Formula, Space group, System, Functional, Remark, Result
zinc-blende indium phosphide, -, "Hᵢ-O_P pair, charge +1, spin 1/2, about C3v symmetry, nucleus: P with 4 In at 2.54 to 2.56 Å, 3.98 Å from the atom with the most spin, mean of 3 alike", r2SCAN on HSE06 geometries, this charge is never the stable one, atomic spin population (Voronoi partitioning) 0.059 electrons
4H-silicon carbide, -, "S_C-Ga_Si pair, 4H polytype, charge 0, spin 1/2, on the hexagonal site of C and the hexagonal site of Si, about C1 symmetry, nucleus: Si with 4 C at 1.87 to 1.89 Å, 3.1 Å from the atom with the most spin", HSE06 hybrid DFT, may not be the lowest state of this charge; the cell is far too small for this state; sensitive to the k-mesh, atomic spin population (Voronoi partitioning) 0.016 electrons; s-orbital spin population in the atom's PAW sphere 0.004 electrons; atomic p spin population ρp (PAW sphere) 0.003 electrons; d-orbital spin population in the atom's PAW sphere 0.002 electrons
monoclinic ZrO2, P21/c, "Cl on O's site next to interstitial O, charge -2, spin 1/2, on the O site with 3 Zr at a mean 2.09 Å, about C1 symmetry, nucleus: Zr with 7 O at 2.05 to 2.21 Å, 3.38 Å from the atom with the most spin", DD-PBE0 on HSE06 geometries, -, atomic spin population (Voronoi partitioning) 0.021 electrons
carbon (C), Fd3̄m, "Si_C-N_C pair, charge 0, spin 1/2, about Cs symmetry, nucleus: C with 4 C at 1.49 to 1.55 Å, 1.49 Å from the atom with the most spin", r2SCAN on HSE06 geometries, -, atomic spin population (Voronoi partitioning) -0.009 electrons
alpha-quartz silica, P3₂21, "Zr_Si-F_O pair, charge 0, spin 1/2, about C1 symmetry, nucleus: Zr with 3 O at 1.92 to 1.95 Å and 1 F at 2.24 Å, part of the defect and with the most spin", HSE06 hybrid DFT, this charge is never the stable one, atomic spin population (Voronoi partitioning) 0.484 electrons; s-orbital spin population in the atom's PAW sphere 0.077 electrons; atomic p spin population ρp (PAW sphere) 0.006 electrons; d-orbital spin population in the atom's PAW sphere 0.255 electrons; f-projected spin magnetization within the atom's PAW sphere 0.001 electrons
ordered Hf₀.₅Zr₀.₅O₂, Pc, "V_O-W_Hf pair, polar orthorhombic phase, Hf and Zr in alternate (001) planes, charge -1, spin 1/2, on the O site with 1 Hf and 2 Zr at a mean 2.11 Å, about C1 symmetry, nucleus: Zr with 7 O at 2.03 to 2.32 Å, 3.44 Å from the atom with the most spin", PBEsol on HSE06 geometries, this charge is never the stable one; the ground state is unsure, atomic spin population (Voronoi partitioning) 0.013 electrons
corundum (aluminum oxide), -, "Ca_Al-C_Al pair, charge +1, spin 1/2, about C1 symmetry, nucleus: Al with 6 O at 1.84 to 1.97 Å, 3.85 Å from the atom with the most spin", PBEsol on HSE06 geometries, "a lower, rearranged state exists", atomic spin population (Voronoi partitioning) 0.011 electrons
diamond-cubic germanium, -, "vanadium interstitial, at the measured lattice, charge +1, spin 2, about Td symmetry, nucleus: Ge with 4 Ge at 2.43 to 2.51 Å and 1 V at 2.57 Å, 2.57 Å from the atom with the most spin, mean of 4 alike", DD-PBE0 on HSE06 geometries, a mean over unlike nuclei or directions, atomic spin population (Voronoi partitioning) 0.065 electrons
monoclinic hafnia, -, "Y_Hf-Y_Hf pair, charge -1, spin 1/2, about C1 symmetry, nucleus: Y with 7 O at 2.17 to 2.31 Å, part of the defect, 2.26 Å from the atom with the most spin", HSE06 hybrid DFT, "a lower, rearranged state exists", atomic spin population (Voronoi partitioning) -0.004 electrons; s-orbital spin population in the atom's PAW sphere -0.001 electrons; atomic p spin population ρp (PAW sphere) -0.003 electrons; d-orbital spin population in the atom's PAW sphere -0.007 electrons; f-projected spin magnetization within the atom's PAW sphere 0.001 electrons
ZrSiO4, I41/amd, "vacancy of O next to a vacancy of O, charge +1, spin 1/2, about C2v symmetry, nucleus: Zr with 6 O at 2.11 to 2.23 Å, 2.95 Å from the atom with the most spin", r2SCAN on HSE06 geometries, -, atomic spin population (Voronoi partitioning) 0.142 electrons
beta-silicon nitride, P6₃/m, "Ti_Si-P_Si pair, charge 0, spin 1/2, about C1 symmetry, nucleus: Ti with 4 N at 1.91 to 1.98 Å, part of the defect and with the most spin", PBEsol on HSE06 geometries, -, atomic spin population (Voronoi partitioning) 0.722 electrons
zinc-blende Si₀.₅Ge₀.₅, F4̄3m, "Mnᵢ defect, an ordered alloy, charge +1, spin 2, about C3v symmetry, nucleus: Ge with 4 Si at 2.39 to 2.47 Å and 1 Mn at 2.83 Å, 2.83 Å from the atom with the most spin, mean of 3 alike", HSE06 hybrid DFT, -, atomic spin population (Voronoi partitioning) -0.019 electrons; s-orbital spin population in the atom's PAW sphere 0.001 electrons; atomic p spin population ρp (PAW sphere) -0.012 electrons; d-orbital spin population in the atom's PAW sphere 0.002 electrons